When hexagonal GaHf(11-20) (space group #187) (7.8 Å film) is calculated with DFT (PBE), the DOS within ~0.2 eV of EF is 0.876 states/eV per atom.

We ran DFT (PBE) on monoclinic ordered Hf0.5Ti0.5Si(010) (space group #11) (7.4 Å film) and found that its DOS within ~0.2 eV of EF is 0.602 states/eV per atom.

When tetragonal Cu2ThSi2(100) (space group #139) (6.1 Å film) is calculated with DFT-LDA (remark: doubtful), the DOS within ~0.2 eV of EF is 0.660 states/eV per atom.

We ran optB86b-vdW on orthorhombic Zr4CN (space group #65) and found that its DOS within ~0.2 eV of EF is 0.632 states/eV per atom.

When a (110) film of PdNi3 (about 8 Å thick ({111} on the underlying cubic axes), with Pt for the outermost Pd) is calculated with DFT (PBEsol), the DOS within ~0.2 eV of EF is 1.724 states/eV per atom, the spin polarization near the Fermi level is -76.59 % and the largest local magnetic moment (spin contribution) is 0.809 μ_B.

We ran DFT (PBEsol) on rhombohedral Bi3Pt2Sb(0001) (space group #148) (7.9 Å film) and found that its DOS within ~0.2 eV of EF is 0.487 states/eV per atom.

When monoclinic SnMg2Li(010) (space group #8) (5.0 Å film) is calculated with DFT (PBE), the DOS within ~0.2 eV of EF is 0.492 states/eV per atom.

We ran r2SCAN meta-GGA on marcasite-type copper diselenide(001) (9.5 Å film) and found that its DOS within ~0.2 eV of EF is 0.582 states/eV per atom.

When tetragonal FeZr2(101) (10.4 Å film) is calculated with DFT-LDA, the DOS within ~0.2 eV of EF is 1.224 states/eV per atom.

When CeLaTe6 (space group Amm2) is calculated with PBE+D3 (remark: doubtful), the DOS within ~0.2 eV of EF is 0.750 states/eV per atom and the spin polarization near the Fermi level is 64.67 %.

When tetragonal Rh2ThSi2(100) (space group #139) (4.1 Å film) is calculated with r2SCAN meta-GGA, the DOS within ~0.2 eV of EF is 0.856 states/eV per atom.

When orthorhombic ordered Hf0.5Ti0.5Si2(110) (space group #22) (8.4 Å film) is calculated with DFT (PBEsol), the DOS within ~0.2 eV of EF is 0.611 states/eV per atom.

When CsCl-type PdMg(110) (space group #221) (4.5 Å film) is calculated with LDA (VWN), the DOS within ~0.2 eV of EF is 0.352 states/eV per atom.

When orthorhombic NiTiS2 (space group #44) is calculated with DFT (PBEsol) (remark: doubtful), the DOS within ~0.2 eV of EF is 0.331 states/eV per atom.

We ran DFT (PBE) on β-tin(110) (space group #141) (12.4 Å film) and found that its DOS within ~0.2 eV of EF is 0.568 states/eV per atom.

We ran PW91 on Cd2NF (space group R-3m) and found that its DOS within ~0.2 eV of EF is 0.144 states/eV per atom.

When Heusler Co2MnSi(110) (space group #225) (3.9 Å film) is calculated with DFT-LDA, the DOS within ~0.2 eV of EF is 0.960 states/eV per atom and the largest local magnetic moment (spin contribution) is 2.936 μ_B.

When tetragonal TiHf2C3(110) (space group #139) (9.1 Å film) is calculated with r2SCAN+rVV10, the DOS within ~0.2 eV of EF is 0.142 states/eV per atom.

We ran DFT (PBEsol) on orthorhombic Ni2PtFe (space group #47) and found that its DOS within ~0.2 eV of EF is 1.082 states/eV per atom, its mean Fermi velocity ⟨vF⟩ is 2.644 10⁵ m/s, its spin polarization near the Fermi level is -54.93 %, its polycrystalline shear modulus in the Voigt-Reuss-Hill approximation is 88.72 GPa, its Hill Young's modulus EH is 236.0 GPa and its largest local magnetic moment (spin contribution) is 2.821 μ_B.

We ran r2SCAN+D4 on trigonal Al2Zn(10-10) (space group #164) (9.7 Å film) and found that its DOS within ~0.2 eV of EF is 0.336 states/eV per atom.

We ran DFT (PBEsol) on a slab model of the (001) surface of nickel monosilicide (about 8 Å thick) and found that its DOS within ~0.2 eV of EF is 0.505 states/eV per atom.

We ran DFT (PBE) on the (100) surface of CoNiSi4 (space group C2/m) (18.7 Å film) and found that its DOS within ~0.2 eV of EF is 0.208 states/eV per atom.

We ran DFT-LDA on epsilon-tantalum mononitride (space group #189) and found that its DOS within ~0.2 eV of EF is 0.095 states/eV per atom.

When rhombohedral iron palladium(11-20) (space group #166) (9.5 Å film) is calculated with DFT (PBE), the DOS within ~0.2 eV of EF is 0.895 states/eV per atom, the spin polarization near the Fermi level is -66.42 % and the largest local magnetic moment (spin contribution) is 3.048 μ_B.

We ran r2SCAN meta-GGA on MnGaGe (space group P4/nmm) and found that its DOS within ~0.2 eV of EF is 0.502 states/eV per atom, its spin polarization near the Fermi level is -7.28 % and its largest local magnetic moment (spin contribution) is 3.032 μ_B. Experiment gives it an ordered moment of 1.66 μB (Cu2Sb type, for Mn, M(I) site).

When tetragonal YCaAsS (space group #123) is calculated with DFT (PBEsol), the DOS within ~0.2 eV of EF is 0.039 states/eV per atom, the polycrystalline shear modulus in the Voigt-Reuss-Hill approximation is 49.18 GPa, the Hill Young's modulus EH is 120.1 GPa, the elastic constant C11 is 132.2 GPa, the elastic constant C12 is 63.23 GPa and the elastic constant C13 is 23.14 GPa.

When cubic hafnium phosphide(001) (space group #225) (10.5 Å film) is calculated with DFT (PBE), the DOS within ~0.2 eV of EF is 0.584 states/eV per atom.

When a slab model of the (110) surface of ZnPtSc2 (about 9 Å thick, with Lu for the outermost Sc) is calculated with DFT (PBEsol), the DOS within ~0.2 eV of EF is 0.646 states/eV per atom.

We ran PBE+D3 on monoclinic Ag2Li(001) (space group #10) (20.2 Å film) and found that its DOS within ~0.2 eV of EF is 0.304 states/eV per atom.

When a slab model of the (110) surface of magnesia (about 8 Å thick, with Cu for the outermost Mg) is calculated with DFT-LDA, the DOS within ~0.2 eV of EF is 0.476 states/eV per atom.

We ran DFT (PBE) on a (100) film of LaNi2Si2 (about 8 Å thick (on the ordered crystal's own axes), with Ca for the outermost La) (remark: doubtful) and found that its DOS within ~0.2 eV of EF is 0.569 states/eV per atom.

When a nanosheet of monoclinic MoNbS4 (space group #8) (2 layers) is calculated with DFT-LDA, the DOS within ~0.2 eV of EF is 0.499 states/eV per atom.